Simulation summary

Bi2CuLiO2S2 in P-4m2, tetragonal
functional: MACE-MPA-0+D3(BJ) (machine-learned potential)
elastic stiffness c44: 34.04 GPa
ν (Hill average): 0.306
longitudinal acoustic velocity (polycrystalline average): 4.001 km/s
transverse sound velocity vt of the polycrystalline aggregate: 2.115 km/s
ΘD (elastic): 280.7 K

cinnabar CdTe in P3121
functional: GGA-PBEsol
elastic stiffness c44: 18.93 GPa
ν (Hill average): 0.337
longitudinal acoustic velocity (polycrystalline average): 3.252 km/s
transverse sound velocity vt of the polycrystalline aggregate: 1.612 km/s
ΘD (elastic): 172.6 K
observed: CdTe (F-43m): Poisson's ratio = 0.4; CdTe (zincblende, F-43m): longitudinal speed of sound = 3.4 km/s (300 K), transverse speed of sound = 1.7 km/s (300 K), Debye temperature = 160 K (calorimetric, low-temperature limit)

BaFGeSc in P4/nmm, tetragonal, keeping the BaScSiF lattice
functional: GGA-PBEsol
elastic stiffness c44: 22.64 GPa
ν (Hill average): 0.277
longitudinal acoustic velocity (polycrystalline average): 4.059 km/s
transverse sound velocity vt of the polycrystalline aggregate: 2.256 km/s
ΘD (elastic): 257.8 K

In2Ir in Fm-3m, cubic, keeping the IrPb2 lattice
functional: BLYP
elastic stiffness c44: 18.33 GPa
ν (Hill average): 0.229
longitudinal acoustic velocity (polycrystalline average): 2.542 km/s
transverse sound velocity vt of the polycrystalline aggregate: 1.508 km/s
ΘD (elastic): 165.4 K

BGaIn4N6 in P3, trigonal
functional: SevenNet-l3i5+D3(BJ) (machine-learned potential)
elastic stiffness c44: 56.71 GPa
ν (Hill average): 0.317
longitudinal acoustic velocity (polycrystalline average): 5.894 km/s
transverse sound velocity vt of the polycrystalline aggregate: 3.048 km/s
ΘD (elastic): 431.9 K

Fe7Pd5Pt2 in P4/mmm, tetragonal
functional: PET-OMat-S (machine-learned potential)
elastic stiffness c44: 100.5 GPa
ν (Hill average): 0.279
longitudinal acoustic velocity (polycrystalline average): 4.786 km/s
transverse sound velocity vt of the polycrystalline aggregate: 2.650 km/s
ΘD (elastic): 366.0 K

FeGaNV2 in P4/mmm, tetragonal
functional: GGA-PBEsol
remark: doubtful: the cell is unstable against strain in DFT
elastic stiffness c44: 103.7 GPa
ν (Hill average): 0.308
longitudinal acoustic velocity (polycrystalline average): 7.058 km/s
transverse sound velocity vt of the polycrystalline aggregate: 3.718 km/s
ΘD (elastic): 552.1 K

Ni2TaAl in P4/mmm
functional: PET-OMat-S (machine-learned potential)
elastic stiffness c44: 119.8 GPa
ν (Hill average): 0.316
longitudinal acoustic velocity (polycrystalline average): 5.229 km/s
transverse sound velocity vt of the polycrystalline aggregate: 2.715 km/s
ΘD (elastic): 383.5 K
observed: Ni2TaAl (Heusler, Fm-3m): Debye temperature = 299 K

AlGaMg4O7 in P63/mmc, hexagonal
functional: SevenNet-0 (machine-learned potential)
elastic stiffness c44: 50.82 GPa
ν (Hill average): 0.349
longitudinal acoustic velocity (polycrystalline average): 7.701 km/s
transverse sound velocity vt of the polycrystalline aggregate: 3.712 km/s
ΘD (elastic): 553.6 K

C5Ti3WZr in R3m, rhombohedral
functional: PET-MAD-S 1.6 (machine-learned potential)
elastic stiffness c44: 182.1 GPa
ν (Hill average): 0.216
longitudinal acoustic velocity (polycrystalline average): 7.920 km/s
transverse sound velocity vt of the polycrystalline aggregate: 4.765 km/s
ΘD (elastic): 709.5 K

ordered Sn0.375Ge0.375Si0.25 in R3m, rhombohedral
functional: PET-OMat-S (machine-learned potential)
elastic stiffness c44: 25.79 GPa
ν (Hill average): 0.265
calculated Vickers hardness (empirical relation): 4.176 GPa
longitudinal acoustic velocity (polycrystalline average): 4.250 km/s
transverse sound velocity vt of the polycrystalline aggregate: 2.404 km/s
ΘD (elastic): 264.2 K

Ge6SSeTe4 in P-3m1, trigonal
functional: MACE-MPA-0 (machine-learned potential)
elastic stiffness c44: 51.88 GPa
ν (Hill average): 0.251
longitudinal acoustic velocity (polycrystalline average): 4.057 km/s
transverse sound velocity vt of the polycrystalline aggregate: 2.340 km/s
ΘD (elastic): 264.2 K

CaCu6Si2 in P4/mmm, tetragonal
functional: PET-OMAD-S (machine-learned potential)
elastic stiffness c44: 73.65 GPa
ν (Hill average): 0.313
longitudinal acoustic velocity (polycrystalline average): 5.242 km/s
transverse sound velocity vt of the polycrystalline aggregate: 2.734 km/s
ΘD (elastic): 379.4 K

AcBi2Li3 in P-3m1, trigonal
functional: SevenNet-l3i5 (machine-learned potential)
elastic stiffness c44: 14.58 GPa
ν (Hill average): 0.344
longitudinal acoustic velocity (polycrystalline average): 2.775 km/s
transverse sound velocity vt of the polycrystalline aggregate: 1.354 km/s
ΘD (elastic): 151.8 K

Ta6VRu in I4/mmm
functional: PET-MAD-S 1.6 (machine-learned potential)
elastic stiffness c44: 78.36 GPa
ν (Hill average): 0.300
longitudinal acoustic velocity (polycrystalline average): 4.165 km/s
transverse sound velocity vt of the polycrystalline aggregate: 2.226 km/s
ΘD (elastic): 288.6 K

AgAsAuMnTe4 in I-4, tetragonal
functional: PET-OMat-S (machine-learned potential)
elastic stiffness c44: 5.63 GPa
ν (Hill average): 0.418
longitudinal acoustic velocity (polycrystalline average): 2.844 km/s
transverse sound velocity vt of the polycrystalline aggregate: 1.067 km/s
ΘD (elastic): 113.7 K

CoHfInTi in P4mm, tetragonal
functional: PET-OMat-S (machine-learned potential)
elastic stiffness c44: 22.82 GPa
ν (Hill average): 0.402
longitudinal acoustic velocity (polycrystalline average): 3.928 km/s
transverse sound velocity vt of the polycrystalline aggregate: 1.593 km/s
ΘD (elastic): 206.9 K

Al3GaMg2O8 in R3m, rhombohedral
functional: SevenNet-l3i5 (machine-learned potential)
elastic stiffness c44: 78.67 GPa
ν (Hill average): 0.278
longitudinal acoustic velocity (polycrystalline average): 8.776 km/s
transverse sound velocity vt of the polycrystalline aggregate: 4.865 km/s
ΘD (elastic): 751.2 K

NaPbSb in P63mc, hexagonal
functional: PET-OMAD-S (machine-learned potential)
elastic stiffness c44: 18.60 GPa
ν (Hill average): 0.257
longitudinal acoustic velocity (polycrystalline average): 2.592 km/s
transverse sound velocity vt of the polycrystalline aggregate: 1.482 km/s
ΘD (elastic): 155.5 K

AlPd3 in Pm-3m, cubic
functional: WC
elastic stiffness c44: 97.76 GPa
ν (Hill average): 0.351
longitudinal acoustic velocity (polycrystalline average): 5.236 km/s
transverse sound velocity vt of the polycrystalline aggregate: 2.506 km/s
ΘD (elastic): 345.2 K

LuMgNi2P2 in P-3m1, trigonal
functional: SevenNet-l3i5 (machine-learned potential)
elastic stiffness c44: 33.37 GPa
ν (Hill average): 0.326
longitudinal acoustic velocity (polycrystalline average): 4.848 km/s
transverse sound velocity vt of the polycrystalline aggregate: 2.466 km/s
ΘD (elastic): 329.6 K

GaNb2 in I4/mmm, tetragonal
functional: PET-MAD-S 1.6 (machine-learned potential)
elastic stiffness c44: 62.26 GPa
ν (Hill average): 0.311
longitudinal acoustic velocity (polycrystalline average): 5.308 km/s
transverse sound velocity vt of the polycrystalline aggregate: 2.780 km/s
ΘD (elastic): 357.7 K

AlCo2Cu2PbTi2 in P-4m2, tetragonal
functional: SevenNet-l3i5 (machine-learned potential)
elastic stiffness c44: 48.12 GPa
ν (Hill average): 0.386
longitudinal acoustic velocity (polycrystalline average): 4.552 km/s
transverse sound velocity vt of the polycrystalline aggregate: 1.960 km/s
ΘD (elastic): 273.5 K

B2GaLuO6 in R-3, rhombohedral
functional: SevenNet-0 (machine-learned potential)
elastic stiffness c44: 65.44 GPa
ν (Hill average): 0.296
longitudinal acoustic velocity (polycrystalline average): 6.528 km/s
transverse sound velocity vt of the polycrystalline aggregate: 3.512 km/s
ΘD (elastic): 540.6 K